Computed values

Q: What does HSE give for CsAuUSe3 (Cmcm)?
A: The calculated energy band gap is 1.9 eV.

Task: estimate the r²SCAN result for MnSi2O6 (C2/c).
Answer: calculated energy band gap 2.2 eV